First-principles data

Compound & Symmetry & Case & Functional & Remark & Result \\
\hline
cubic BAs & F-43m & Mo on B's site, charge -1, no free-carrier scattering, 1e20 defects/cm³ & PBEsol (partly with r2SCAN force constants) + T-matrix and Boltzmann transport & the same calculation in r2SCAN missed its lab check on dopants that give free carriers; from a small supercell, whose images affect the defect strongly & mode-averaged phonon-defect scattering rate at 1.5 THz with only the interatomic force constants (IFCs) perturbed 0.44 ns⁻¹; mode-averaged phonon-defect scattering rate at 2 THz with only the interatomic force constants (IFCs) perturbed 1.5 ns⁻¹; mode-averaged phonon-defect scattering rate at 3 THz with only the interatomic force constants (IFCs) perturbed 14 ns⁻¹; mode-averaged phonon-defect scattering rate at 4 THz with only the interatomic force constants (IFCs) perturbed 150 ns⁻¹; mode-averaged phonon-defect scattering rate at 6 THz with only the interatomic force constants (IFCs) perturbed 66 ns⁻¹; mode-averaged phonon-defect scattering rate at 8 THz with only the interatomic force constants (IFCs) perturbed 37 ns⁻¹ \\
Sn at the Mo(110)/β-Si$_3$N$_4$(0001) coincidence interface & - & one solute atom per 1.05 nm², matched at 15:2 surface cells, rotated by 19.5°, Si3N4 strained by 3.6% and 1.5% & r²SCAN & this method missed its lab check; an idealized interface, with no sites tried inside the Si3N4; the fracture surfaces are metastable; includes a transfer of charge that parted faces wouldn't have & Rice-Wang embrittlement energy per solute atom, signed negative for embrittlers and positive for cohesion enhancers, solute ending up on the Si$_3$N$_4$ fracture surface -0.28 eV; change in work of separation per unit area, solute on the Si$_3$N$_4$ fracture surface -0.04 J/m² \\